Simulation summary

When a bilayer of α-In2Se3-type In2S3 (fourfold side up) on α-In2Se3-type In2S3 (fourfold side down) midway between AbBcA BaCcB and AbBcA CbAaC stacking (anion sites in capitals, lowest plane first, at a biaxial strain of -4%) is calculated with rev-vdW-DF2 (remark: not checked against measurements; a layer's own planes slip at some shifts, so it may keep its form only by symmetry), the total energy minus that of the AbBcA BaCcB-stacked structure is 16.77 meV per unit cell and the interlayer distance between facing atomic planes is 3.086 Å.

When CH2CCH2O adsorbed on Co(0001) is calculated with rev-vdW-DF2, the nearest-neighbour C_ads–Co_surf distance is 1.91 Å, the nearest-neighbour O_ads–Co_surf distance is 1.97 Å, the maximum C-H bond length within the adsorbate is 1.11 Å, the r_max(C–C), adsorbate-internal bonds is 1.53 Å and the length of the C–O bond in the adsorbed state is 1.45 Å.

We ran DD-PBE0 on HSE06 geometries on a Re atom occupying a Ga lattice site (ReGa) in IGZO (InGaZnO4) (P2/m, No. 10) (Ga and Zn ordered in rows, charge +1, spin 3/2, about C1 symmetry, nucleus: In with 6 O at 2.13 to 2.25 Å, 3.7 Å from the atom with the most spin) (remark: the isotropic part lacks core polarization) and found that its ¹¹⁵In isotropic hyperfine constant is 27.1 MHz and its axial hyperfine parameter b for indium-115 (with A∥ = a + 2b) is 1.44 MHz.

We ran binary-encounter-Bethe (BEB) theory on G0W0 levels//ωB97X-D3(BJ) on gaseous ZnS (name: zinc monosulfide) (remark: not checked against measurements) and found that its k_ion (Maxwellian electrons, kBT = 2 eV) is 7.8e-16 m³/s, its k_ion (Maxwellian electrons, kBT = 3 eV) is 4.5e-15 m³/s, its k_ion (Maxwellian electrons, kBT = 5 eV) is 2.1e-14 m³/s and its k_ion (Maxwellian electrons, kBT = 10 eV) is 8.1e-14 m³/s.

When the In–vacancy pair moving on the Sc sublattice in cubic scandium oxide (Ia-3, No. 206) (path: the lowest for long-range travel, charge -3) is calculated with PBEsol (remark: not checked against measurements), the diffusion energy barrier is 2.33 eV.

When P migration by the interstitial mechanism in TaN (P-62m) (at rest P takes a site of N and pushes that atom out, in the fastest direction, along [001], under 1 bar each of PH3 and H2, as if the solution stayed dilute and no compound formed) is calculated with PBEsol + harmonic transition-state theory on rescaled r2SCAN geometries and vibrations (remark: not checked against measurements; the small cell strains the interstitial, raising its energy; the small cell strains the saddle, raising its energy; one saddle of the network is mostly a move of host atoms, with an assumed prefactor; a lower path may have been missed), the log₁₀ of the permeability Φ (atoms m⁻¹ s⁻¹) at 100 °C is -102.4, the log₁₀ of the permeability Φ (atoms m⁻¹ s⁻¹) at 400 °C is -46.9 and the log₁₀ of the permeability Φ (atoms m⁻¹ s⁻¹) at 800 °C is -21.0.

When a Mn interstitial (Mn_i) in 3C-silicon carbide (at the lowest point of the migration energy curve) is calculated with HSE06 (remark: not checked against measurements), the relaxation volume in charge state +1 with the Fermi level at the valence band maximum is 7.5 Å3 and the relaxation volume for q = +1, EF at the CBM is 7.1 Å3.

We ran r2SCAN on r2SCAN+rVV10 geometries on a surface Al atom (bonded to 3 N, and to N of the adsorbate; 0.1 Å below the adsorbate-free surface's top heavy atom; one of 2 alike) beside intact adsorbed N2H4 on clean (10-10)-oriented AlN surface (adsorbate coverage of 1.08 per nm²) and found that its Bader charge on Al in the ground state is 2.39 e and its QTAIM charge of Al in the presence of the core hole, including the hole's charge is 2.65 e.

We ran r2SCAN ΔSCF on HSE06 geometries on an Al atom (bonded to 5 O at 1.79 to 2.05 Å; 2.1 Å from the defect's centre; 2.0 Å into the amorphous Al2O3 from the interface) at an O vacancy (charge +2; 2.8 Å into the amorphous Al2O3 from the interface) in a stack of Al2O3 on Si(001) (remark: atoms' shifts narrowly missed their lab check; one small model of the interface; includes a wider rearrangement of the stack; a final state kept from drawing electrons into an empty level; the frozen core made Al's shifts 12% off in test molecules) and found that its Al 2p CLS vs. mean BE inside defect-free a-Al2O3 is 1.00 eV.

We ran rev-vdW-DF2 on an ordered monolayer of the thiol C11H25NS (R-SH → RS* + ½ H2, R = 11-aminoundecyl) on (110) face of bare tungsten (surface density 4.04 molecules per nm², 2 in each cell) (remark: this kind of calculation missed its lab check; such tilts were far too large) and found that its average tail tilt angle from the surface normal is 44.5 deg.

We ran transition-state theory with Eckart tunneling on r2SCAN-D4//ωB97X-D3(BJ) on the abstraction HfI4(g) + GeH3(g) → HfI3(g) + GeH3I(g) (remark: not checked against measurements; part of the path wasn't followed, so the barrier may be higher; strong spin-orbit coupling is left out) and found that its log10 of the bimolecular rate constant in cm³/(molecule·s) at 100 °C (high-pressure limit) is -22.0, its log10 of the bimolecular rate constant in cm³/(molecule·s) at 200 °C (high-pressure limit) is -20.3, its log10 of the bimolecular rate constant in cm³/(molecule·s) at 300 °C (high-pressure limit) is -19.1 and its log10 of the bimolecular rate constant in cm³/(molecule·s) at 400 °C (high-pressure limit) is -18.2.

When an Ir atom occupying a N lattice site (IrN) in zirconium nitride (ZrN) (Fm-3m, No. 225) is calculated with optB86b-vdW on r2SCAN geometries (remark: not checked against measurements), the Ir impurity formation energy, referenced to bulk Ir and N2 is 6.38 eV.